DFT results

formula & space group & case & method & remark & result \\
\hline
tetragonal Ba$_2$InO$_3$F & No. 129 & (001) plane strained biaxially by +2% & r²SCAN & - & energy relative to the unstrained cell 6.621 meV/atom; mean in-plane stress, positive in tension 2.957 GPa \\
rhombohedral NaScAg$_2$Cl$_6$ & No. 146 & (0001) plane strained biaxially by +1.5% & LDA & - & energy relative to the unstrained cell 1.433 meV/atom; mean in-plane stress, positive in tension 0.711 GPa \\
2H-WSe$_2$ & - & applied [11$\bar{2}$0]–[1$\bar{1}$00] shear of +1.2% & GFN1-xTB (tight binding) & - & energy relative to the unstrained cell 0.673 meV/atom; shear stress 0.946 GPa \\
Ba4BiAsO8 & Cmmm & -1.5% uniaxial strain along [100] & MACE-MPA-0 (machine-learned potential) & - & energy relative to the unstrained cell 1.273 meV/atom; uniaxial stress, positive in tension -1.595 GPa \\
YPd2Ge2 & I4/mmm & +1% uniaxial strain along [100], other dimensions held & PET-OMat-S (machine-learned potential) & - & energy relative to the unstrained cell 0.816 meV/atom; uniaxial stress, positive in tension 1.424 GPa \\
Cs2CaI4 & I4/mmm & +1.6% biaxial strain in the (001) plane, other dimensions held & r²SCAN & - & energy relative to the unstrained cell 2.430 meV/atom; mean in-plane stress, positive in tension 0.449 GPa \\
alpha-Ti & No. 194 & (10$\bar{1}$0) plane strained biaxially by +2.4%, remaining dimensions unchanged & r²SCAN & doubtful & energy relative to the unstrained cell 16.43 meV/atom \\
trigonal HfSSe & No. 156 & (0001) plane strained biaxially by -1.5% & r2SCAN+rVV10 & - & energy relative to the unstrained cell 5.799 meV/atom; mean in-plane stress, positive in tension -2.611 GPa \\
monoclinic PbCdBr$_2$I$_2$ & No. 12 & applied [010]–[001] shear of +2.25% & rVV10 & - & energy relative to the unstrained cell 0.617 meV/atom; shear stress 0.243 GPa \\
orthorhombic CsPSSe$_2$ & No. 71 & uniaxial [100] strain of -0.8% & r2SCAN+SOC & - & energy relative to the unstrained cell 0.184 meV/atom; uniaxial stress, positive in tension -0.222 GPa \\
orthorhombic Ga$_2$AlBP$_4$ & No. 38 & -4.5% strain along [010], no Poisson relaxation & r2SCAN+D4 & - & energy relative to the unstrained cell 25.90 meV/atom; uniaxial stress, positive in tension -10.65 GPa \\
orthorhombic perovskite LaInO$_3$ & - & -2.25% strain along [100], no Poisson relaxation & PET-MAD-S 1.6 (machine-learned potential) & - & energy relative to the unstrained cell 5.288 meV/atom; uniaxial stress, positive in tension -5.396 GPa \\
tetragonal Bi$_2$O$_2$Se & No. 139 & (110) plane strained biaxially by -3% & SCAN+rVV10 & - & energy relative to the unstrained cell 20.51 meV/atom; mean in-plane stress, positive in tension -6.180 GPa \\
orthorhombic Cs$_4$Cu$_3$Ag & No. 25 & (001) plane strained biaxially by +2% & GGA-PBEsol & doubtful & energy relative to the unstrained cell 1.878 meV/atom \\
antifluorite Mg$_2$Si & - & (111) plane strained biaxially by -1% & SevenNet-0 (machine-learned potential) & - & energy relative to the unstrained cell 1.296 meV/atom; mean in-plane stress, positive in tension -0.983 GPa \\
trigonal ordered Na$_{0.5}$Li$_{0.5}$TaS$_2$ & No. 164 & (0001) plane strained biaxially by -1% & PET-OMAD-S (machine-learned potential) & - & energy relative to the unstrained cell 2.315 meV/atom; mean in-plane stress, positive in tension -2.294 GPa \\